First-principles data

Task: estimate the r2SCAN meta-GGA result for a neutral Lu monovacancy in Lu$_{4}$Hf$_{3}$O$_{12}$ [P$\bar{1}$, No. 2] (2i, frac. coords. 0.31 0.13 0.61, μ_Lu at the Lu-rich limit).
Answer: ΔE$_{f}$ 14.03 eV